First-principles data

According to LDA, Nb2AlGa (No. 43) (remark: doubtful: it includes the strain energy of another functional's geometry) has an energy difference ΔE with respect to the P2/c ordered configuration of -15.84 meV/atom.
According to r²SCAN, In4HgTe3 (Pmmm) (remark: doubtful) has an energy difference ΔE with respect to the P2/c ordered configuration of 20.32 meV/atom.